Simulation summary

Sc2S2BrI (space group Pmm2, orthorhombic) / r2SCAN+D3(BJ) / average volume per atom 27.4 Å³/atom
Sn2Ge3C (space group Cm, monoclinic) / r2SCAN / cell parameter a 13.10 Å / length of lattice vector b 3.951 Å / lattice constant c 5.642 Å
KMgTlSiTe4 (space group I222, orthorhombic), Se substitutional on Te (Se_Te), substitution level 1/16 / r2SCAN+D3(BJ)-ATM / calculated largest gap near E_F 1.989 eV / calculated energy gap between occupied and unoccupied states 1.989 eV
Ta4NbW11 (space group P-4m2, tetragonal), neutral W vacancy (V_W) (site 3 of 7), periodic cell with 32 atoms / PBEsol / D(E) averaged from about 0.4 eV below to about 0.4 eV above E_F 0.577 states/eV per atom
ScGe2 (space group Cmcm, orthorhombic), Al substitutional on Ge (Al_Ge) (next to 2 Ge and 6 Sc), substitution level 1/36 / PBEsol / energy of substitution 0.67 eV
(10-10) BaSr surface (space group P-3m1, trigonal), 3.7 Å thick film / r2SCAN+SOC (remark: doubtful) / D(E) averaged from about 0.2 eV below to about 0.2 eV above E_F 2.128 states/eV per atom
(110) TiPt2Cu surface (space group P4/mmm, tetragonal), 11.4 Å thick film / HSE06 (remark: doubtful: it includes the strain energy of another functional's geometry) / surface energy γ 1.53 J/m²
AgCo2GaF8 (space group Cmmm, orthorhombic), Zn substitutional on Ag (Zn_Ag), substitution level 1/4 / PBEsol (remark: not the ground state; doubtful: the cell isn't fully relaxed) / net spin magnetic moment per cell 23 μ_B / maximum site-projected spin moment 2.512 μ_B
(10-10) GaAl2C surface (space group P6_3/mmc, hexagonal), 5.3 Å thick film / HSE06 (remark: doubtful) / work function 4.03 eV
(100) TiB surface (space group Cmcm, orthorhombic), 4.9 Å thick film / HSE06 / calculated E_g 0.00 eV; vs experimental value: bulk TiB (Pnma): band gap = 0 eV (a metal, no gap)
(110) CoAgCu4 surface (space group P4mm, tetragonal), 7.3 Å thick film / r2SCAN+rVV10 / surface energy γ 1.77 J/m²
ScPdNiSi3 (space group C2/m, monoclinic), Pt substitutional on Pd (Pt_Pd), substitution level 1/8 / HSEsol / D(E) averaged from about 0.4 eV below to about 0.4 eV above E_F 0.286 states/eV per atom